Computed values

gallium phosphide, Nb_Ga defect, total magnetization (μB): 1 for q = +1, 2 for q = 0 | HISS (remark: such barriers missed their lab check, and real ones can be far lower) | Marcus activation energy for hole capture by the defect in charge state 0: 0.32 eV
β-Si3N4 [P63/m], O on N's site next to a vacancy of N, on the N site with 3 Si neighbours at a mean 1.73 Å and the N site with 3 Si neighbours at a mean 1.74 Å, net spin 0 μB at charge 0 and 1 μB at charge -1, in a metastable form at charge 0 | DD-r2SCAN (remark: such barriers missed their lab check, and real ones can be far lower) | ΔEb for e⁻ capture (Marcus), initial charge state 0: 0.92 eV | Marcus activation energy for hole capture by the defect in charge state -1: 1.42 eV